1. tetragonal YScMgAg in P4mm: r2SCAN principal EFG component Vzz at the Y site -0.57 ×10²¹ V/m², ηQ(Y) 0.00, principal EFG component Vzz at the Sc site 1.48 ×10²¹ V/m², ηQ(Sc) 0.00, magnitude of CQ(Sc) 7.86 MHz, maximum scandium nuclear quadrupole resonance (NQR) frequency 1.68 MHz
2. Sc4SbN2S in P-6m2: r2SCAN principal EFG component Vzz at the Sb site -29.0 ×10²¹ V/m², ηQ(Sb) 0.00, magnitude of CQ(Sb) 381 MHz, maximum antimony nuclear quadrupole resonance (NQR) frequency 114 MHz, principal EFG component Vzz at the N site 0.09 ×10²¹ V/m², ηQ(N) 0.00
3. BaPaBeAs3 in P21/m: r2SCAN+rVV10 principal EFG component Vzz at the Ba site -3.27 ×10²¹ V/m², ηQ(Ba) 0.16, magnitude of CQ(Ba) 18.7 MHz, maximum barium nuclear quadrupole resonance (NQR) frequency 9.37 MHz, principal EFG component Vzz at the Be site -0.126 ×10²¹ V/m², ηQ(Be) 0.29
4. orthorhombic LaIrAl4 in Pmma: r2SCAN principal EFG component Vzz at the La site 7.90 ×10²¹ V/m², ηQ(La) 0.78, magnitude of CQ(La) 39.3 MHz, maximum lanthanum nuclear quadrupole resonance (NQR) frequency 7.89 MHz
5. tetragonal Sr2ZnIn in P4/mmm: r2SCAN principal EFG component Vzz at the Sr site -0.50 ×10²¹ V/m², ηQ(Sr) 0.00, magnitude of CQ(Sr) 3.66 MHz, maximum strontium nuclear quadrupole resonance (NQR) frequency 0.611 MHz, principal EFG component Vzz at the Zn site 1.65 ×10²¹ V/m², ηQ(Zn) 0.00
6. rhombohedral Ca3Ni8Cu in R-3m: r2SCAN principal EFG component Vzz at the Cu site -6.33 ×10²¹ V/m², ηQ(Cu) 0.00, magnitude of CQ(Cu) 33.7 MHz, maximum copper nuclear quadrupole resonance (NQR) frequency 16.8 MHz
7. trigonal La2Mg12In7 in P-3: r2SCAN principal EFG component Vzz at the La site -5.78 ×10²¹ V/m², ηQ(La) 0.00, magnitude of CQ(La) 28.8 MHz, maximum lanthanum nuclear quadrupole resonance (NQR) frequency 6.17 MHz
8. triclinic K(O2)4 in P1: r2SCAN+rVV10 principal EFG component Vzz at the K site 1.64 ×10²¹ V/m², ηQ(K) 0.75, magnitude of CQ(K) 2.39 MHz, maximum potassium nuclear quadrupole resonance (NQR) frequency 1.30 MHz
9. hexagonal YMg3Ag2 in P6/mmm: r2SCAN principal EFG component Vzz at the Y site 1.98 ×10²¹ V/m², ηQ(Y) 0.00, principal EFG component Vzz at the Mg site 1.31 ×10²¹ V/m², ηQ(Mg) 0.42, magnitude of CQ(Mg) 6.30 MHz, maximum magnesium nuclear quadrupole resonance (NQR) frequency 1.83 MHz
10. monoclinic AgCoCl4 in P2/c: r2SCAN+U+rVV10 principal EFG component Vzz at the Ag site -7.65 ×10²¹ V/m², ηQ(Ag) 0.22, principal EFG component Vzz at the Co site 8.98 ×10²¹ V/m², ηQ(Co) 0.06, magnitude of CQ(Co) 91.2 MHz, maximum cobalt nuclear quadrupole resonance (NQR) frequency 19.5 MHz
11. La3RhC4 in C2/m: r2SCAN principal EFG component Vzz at the Rh site -19.8 ×10²¹ V/m², ηQ(Rh) 0.24
12. hexagonal LaAg2Zn3 in P6/mmm: r2SCAN principal EFG component Vzz at the La site 4.18 ×10²¹ V/m², ηQ(La) 0.00, magnitude of CQ(La) 20.8 MHz, maximum lanthanum nuclear quadrupole resonance (NQR) frequency 4.46 MHz, principal EFG component Vzz at the Ag site -7.60 ×10²¹ V/m², ηQ(Ag) 0.00